Calculated properties

Zn3CoN [P4/mmm], -1% uniaxial strain along [001] by r2SCAN (remark: without LO-TO splitting) → highest-frequency Γ mode without LO–TO splitting 774 1/cm
TaMo2N [C2/m] by HSE06 (remark: without LO-TO splitting) → highest-frequency Γ mode without LO–TO splitting 682 1/cm
ordered Ge0.5Si2.5C [Pmm2], +3.6% uniaxial strain along [100] by HSE06 (remark: without LO-TO splitting) → highest-frequency Γ mode without LO–TO splitting 671 1/cm
Ti2WCu6 [P6/mmm] by PET-MAD-S 1.6 (machine-learned potential) (remark: without LO-TO splitting) → highest-frequency Γ mode without LO–TO splitting 268 1/cm
ordered Rb0.5Na0.5Br [R-3m] by HSE06 (remark: without LO-TO splitting) → highest-frequency Γ mode without LO–TO splitting 147 1/cm
Ca2TaN3 [C2/c] by HSEsol (remark: without LO-TO splitting) → highest-frequency Γ mode without LO–TO splitting 800 1/cm
KCaBiI6 [P312], +1.6% biaxial strain in the (0001) plane by r2SCAN (remark: without LO-TO splitting) → highest-frequency Γ mode without LO–TO splitting 170 1/cm
TiAuZnAl [Pmmm] by PET-OMAD-S (machine-learned potential) (remark: without LO-TO splitting) → highest-frequency Γ mode without LO–TO splitting 330 1/cm
BaSn2O3 [C2/c], +0.75% shear strain between [001] and [010] by r2SCAN (remark: without LO-TO splitting) → highest-frequency Γ mode without LO–TO splitting 636 1/cm
TiNbSi2As2 [P4mm] by SevenNet-0 (machine-learned potential) (remark: without LO-TO splitting) → highest-frequency Γ mode without LO–TO splitting 338 1/cm
In2Al4P5Sb [P3m1] by r2SCAN (remark: without LO-TO splitting) → highest-frequency Γ mode without LO–TO splitting 463 1/cm
ordered Cs0.5K0.5InO [Cm], +1.2% shear strain between [001] and [010] by PET-OMat-S (machine-learned potential) (remark: without LO-TO splitting) → highest-frequency Γ mode without LO–TO splitting 362 1/cm
ordered Mg0.5Cd0.25Hg0.25Te [P3m1], -1% biaxial strain in the (0001) plane by r2SCAN (remark: without LO-TO splitting) → highest-frequency Γ mode without LO–TO splitting 271 1/cm
WNi4 [I4/m], +2.4% uniaxial strain along [110] by r2SCAN (remark: without LO-TO splitting) → highest-frequency Γ mode without LO–TO splitting 270 1/cm
VCdI4 [C2/m] by r2SCAN+D3(BJ) (remark: without LO-TO splitting) → highest-frequency Γ mode without LO–TO splitting 201 1/cm
HgGa4P4Se [R3m], -0.75% biaxial strain in the (0001) plane by PET-MAD-S 1.6 (machine-learned potential) (remark: without LO-TO splitting) → highest-frequency Γ mode without LO–TO splitting 377 1/cm
ordered Zr0.25Ti0.75S2 [R-3m] by rVV10 (remark: without LO-TO splitting) → highest-frequency Γ mode without LO–TO splitting 341 1/cm
SrMgZnN2 [I4mm] by MACE-MPA-0 (machine-learned potential) (remark: without LO-TO splitting) → highest-frequency Γ mode without LO–TO splitting 727 1/cm
ordered In0.5Ga0.5P0.5Sb0.5 [P3m1], +2.25% shear strain between [0001] and [1-100] by HSE06 (remark: without LO-TO splitting) → highest-frequency Γ mode without LO–TO splitting 334 1/cm
Cs4TlCl5 [I4], +1.2% uniaxial strain along [100] by PBEsol (remark: without LO-TO splitting) → highest-frequency Γ mode without LO–TO splitting 124 1/cm
LaAuSb [P3m1] by PET-MAD-S 1.6 (machine-learned potential) (remark: without LO-TO splitting) → highest-frequency Γ mode without LO–TO splitting 144 1/cm
GeIBr2 [C2/m], at 4 GPa by HSE06+D3 (remark: without LO-TO splitting) → highest-frequency Γ mode without LO–TO splitting 337 1/cm
Na2CuAs [Cmcm], -1% uniaxial strain along [001] by SevenNet-l3i5 (machine-learned potential) (remark: without LO-TO splitting) → highest-frequency Γ mode without LO–TO splitting 264 1/cm
Ta2Al3Sn [Fmmm] by optB88-vdW (remark: without LO-TO splitting) → highest-frequency Γ mode without LO–TO splitting 344 1/cm